BaSrTi<sub>2</sub>O<sub>6</sub> [Fm-3m] by DFT-HSE06 (remark: doubtful: it includes the strain energy of another functional's geometry) → enthalpy of mixing ΔH<sub>mix</sub> from the I4/mcm end members SrTiO<sub>3</sub> and BaTiO<sub>3</sub> 6.137 meV atom⁻¹